| Formula | Space group | System | Method | Volume [Å³ per atom] |
|---|---|---|---|---|
| TaV4Zr | F-43m, cubic | (1+1) SL | DFT (LDA) | 14.8 |